formula; symmetry; functional; shear modulus μ [GPa]; elastic modulus [GPa]; experiment
La2Pd2Bi; P4/mbm, tetragonal; r2SCAN; 20; 55; -
B27 YCu; -; r2SCAN; 26; 68; -
Hf3Sn5O16; C2, monoclinic; r²SCAN+rVV10; 86; 226; -
LiMg4SbTe3; R3m, rhombohedral; r²SCAN+rVV10; 16; 42; -
Sr4Bi2O; I4mm, tetragonal; r²SCAN+rVV10; 27; 65; -
BaCd2WN4; I-42m, tetragonal; r2SCAN; 37; 99; -
Li2PrAlO4; I-42m, tetragonal; LDA; 66; 172; -
Zr3TaMo4C8; P63/mmc, hexagonal; r2SCAN; 193; 479; -
Al47PbSi16; I4/mmm, tetragonal; PBEsol; 23; 63; -
Zn5InTe6; R3m, rhombohedral; r2SCAN; 20; 53; -
cubic Hf3N4; I-43d, cubic; PBEsol; 147; 370; -
Li2H4TeO6; C2/m, monoclinic; r²SCAN+D4; 37; 90; -
CoPt8; I4/mmm, tetragonal; r2SCAN; 87; 234; -
Sc3Ga4TiO12; P-1, triclinic; r2SCAN; 69; 181; -
CsHf8N10; P21/m, monoclinic; r²SCAN+rVV10; 44; 117; -
MgNiPt4Zn4; P-1, triclinic; r2SCAN; 66; 177; -
Ca3CdO4; P-3m1, trigonal; r²SCAN+rVV10; 74; 187; -
B7C4N7; Cc; r2SCAN; 96; 231; -
Hf11Al3B16; P-6m2; r2SCAN; 164; 385; -
LiAl3As2Se2; P-4m2, tetragonal; r²SCAN+rVV10; 29; 74; -
Mg2PtCu3; R-3m, rhombohedral; r2SCAN; 57; 148; -
SiS2; C2/c, monoclinic; r²SCAN+rVV10; 11; 27; -
Lu2Hf3S9; C2/m, monoclinic; r²SCAN+D4; 25; 61; -
Mg2Ge3As2Te; P-4m2; r²SCAN+rVV10; 22; 59; -
BaOs2B2; I4/mmm, tetragonal; r2SCAN; 38; 101; -
TmHfN2; R-3m; r2SCAN; 177; 424; -
pyrite-type PdAs2; -; r2SCAN; 65; 166; -
Zr2Si2AsTe; P4/nmm, tetragonal; r2SCAN; 69; 169; -
PdIn; Pm-3m; LDA; 36; 100; -
Hf3CO4; R-3m, rhombohedral; r2SCAN; 122; 315; -
antifluorite Be2C; -; r2SCAN; 243; 524; Young's modulus = 313.81 GPa (293 K)
Ag11V12O36; C2, monoclinic; r²SCAN+U; 9; 26; -